1. cubic titanium nitride (Fm3̄m), in biaxial tension in (110), equal strains in the plane, free along its normal: DFT-r2SCAN (remark: run without spin, though a magnetic state lies lower at the highest stress; past the first instability in r2SCAN) in-plane normal stress in the [001] direction at the highest stress (tensile positive, compressive negative) 45.9 GPa, tension-positive in-plane direct stress at right angles to [001] at the highest stress reached 76.5 GPa, shortest Ti–N bond length at peak stress among bonds present in the unstrained crystal 2.3 Å, maximum Ti–N bond length at peak stress (bonds as defined in the unstrained crystal) 2.62 Å
2. tetragonal tungsten disilicide (I4/mmm), C11b structure, in uniaxial strain normal to (001), lateral lattice held: DFT-r2SCAN (remark: past the first instability in r2SCAN) in-plane normal stress in the [100] direction at the highest stress (tensile positive, compressive negative) 9.42 GPa, tension-positive in-plane direct stress at right angles to [100] at the highest stress reached 9.42 GPa, shortest W–Si bond length at peak stress among bonds present in the unstrained crystal 2.66 Å, maximum W–Si bond length at peak stress (bonds as defined in the unstrained crystal) 3.10 Å, d_min(Si–Si) at peak stress (neighbor pairs of the unstrained lattice) 2.78 Å, length of the longest original Si–Si bond at the stress maximum 2.84 Å
3. TaN (P-6m2), WC-type structure, in uniaxial strain normal to (11-20), lateral lattice held: DFT-r2SCAN in-plane normal stress in the [0001] direction at the highest stress (tensile positive, compressive negative) 14.0 GPa, tension-positive in-plane direct stress at right angles to [0001] at the highest stress reached 28.5 GPa, shortest Ta–N bond length at peak stress among bonds present in the unstrained crystal 2.18 Å, maximum Ta–N bond length at peak stress (bonds as defined in the unstrained crystal) 2.53 Å
4. tetragonal molybdenum disilicide (I4/mmm), C11b structure, in uniaxial strain normal to (100), lateral lattice held: DFT-r2SCAN (remark: past the first instability in r2SCAN) in-plane normal stress in the [010] direction at the highest stress (tensile positive, compressive negative) 12.8 GPa, tension-positive in-plane direct stress at right angles to [010] at the highest stress reached 10.9 GPa, d_min(Si–Si) at peak stress (neighbor pairs of the unstrained lattice) 2.52 Å, length of the longest original Si–Si bond at the stress maximum 2.87 Å, shortest Mo–Si bond length at peak stress among bonds present in the unstrained crystal 2.65 Å, maximum Mo–Si bond length at peak stress (bonds as defined in the unstrained crystal) 2.81 Å
5. cubic cobalt disilicide (Fm3̄m), fluorite-type structure, in uniaxial strain normal to (100), lateral lattice held: DFT-r2SCAN (remark: run without spin, though a magnetic state lies lower at the highest stress; past the first instability in r2SCAN) in-plane normal stress in the [010] direction at the highest stress (tensile positive, compressive negative) 20.1 GPa, tension-positive in-plane direct stress at right angles to [010] at the highest stress reached 20.1 GPa, d_min(Si–Si) at peak stress (neighbor pairs of the unstrained lattice) 2.66 Å, length of the longest original Si–Si bond at the stress maximum 3.93 Å, shortest Co–Si bond length at peak stress among bonds present in the unstrained crystal 2.72 Å, maximum Co–Si bond length at peak stress (bonds as defined in the unstrained crystal) 2.72 Å
6. NiAl (Pm-3m), in biaxial tension in (110), equal strains in the plane, free along its normal: DFT-r2SCAN in-plane normal stress in the [001] direction at the highest stress (tensile positive, compressive negative) 13.6 GPa, tension-positive in-plane direct stress at right angles to [001] at the highest stress reached 27.7 GPa, d_min(Ni–Ni) at peak stress (neighbor pairs of the unstrained lattice) 2.92 Å, length of the longest original Ni–Ni bond at the stress maximum 3.20 Å, d_min(Al–Al) at peak stress (neighbor pairs of the unstrained lattice) 2.92 Å, length of the longest original Al–Al bond at the stress maximum 3.20 Å
7. monoclinic hafnia (P2₁/c), baddeleyite structure, axes a < b < c, β = 100°, in uniaxial strain normal to (001), lateral lattice held: DFT-r2SCAN in-plane normal stress in the [010] direction at the highest stress (tensile positive, compressive negative) 9.65 GPa, tension-positive in-plane direct stress at right angles to [010] at the highest stress reached 6.68 GPa, shortest Hf–O bond length at peak stress among bonds present in the unstrained crystal 2.04 Å, maximum Hf–O bond length at peak stress (bonds as defined in the unstrained crystal) 2.45 Å, d_min(O–O) at peak stress (neighbor pairs of the unstrained lattice) 2.58 Å, length of the longest original O–O bond at the stress maximum 2.63 Å
8. cubic carbon (Fd3̄m), in biaxial tension in (111), equal strains in the plane, free along its normal: DFT-r2SCAN in-plane normal stress in the [11̄0] direction at the highest stress (tensile positive, compressive negative) 98.4 GPa, tension-positive in-plane direct stress at right angles to [11̄0] at the highest stress reached 98.4 GPa, d_min(C–C) at peak stress (neighbor pairs of the unstrained lattice) 1.5 Å, length of the longest original C–C bond at the stress maximum 1.82 Å
9. hexagonal ruthenium (P6₃/mmc), in uniaxial strain normal to (11-20), lateral lattice held: DFT-r2SCAN (remark: past the first instability in r2SCAN) in-plane normal stress in the [0001] direction at the highest stress (tensile positive, compressive negative) 26.3 GPa, tension-positive in-plane direct stress at right angles to [0001] at the highest stress reached 24.9 GPa, d_min(Ru–Ru) at peak stress (neighbor pairs of the unstrained lattice) 2.66 Å, length of the longest original Ru–Ru bond at the stress maximum 3.19 Å
10. cubic iridium (Fm3̄m), in biaxial tension in (100), equal strains in the plane, free along its normal: DFT-r2SCAN (remark: past the first instability in r2SCAN) in-plane normal stress in the [010] direction at the highest stress (tensile positive, compressive negative) 39.5 GPa, tension-positive in-plane direct stress at right angles to [010] at the highest stress reached 39.5 GPa, d_min(Ir–Ir) at peak stress (neighbor pairs of the unstrained lattice) 2.76 Å, length of the longest original Ir–Ir bond at the stress maximum 3.02 Å
11. orthorhombic titanium disilicide (Fddd), C54 structure, axes b < a < c, in uniaxial strain normal to (001), lateral lattice held: DFT-r2SCAN (remark: past the first instability in r2SCAN) in-plane normal stress in the [100] direction at the highest stress (tensile positive, compressive negative) 5.94 GPa, tension-positive in-plane direct stress at right angles to [100] at the highest stress reached 9.22 GPa, shortest Ti–Si bond length at peak stress among bonds present in the unstrained crystal 2.71 Å, maximum Ti–Si bond length at peak stress (bonds as defined in the unstrained crystal) 2.95 Å, d_min(Si–Si) at peak stress (neighbor pairs of the unstrained lattice) 2.55 Å, length of the longest original Si–Si bond at the stress maximum 2.88 Å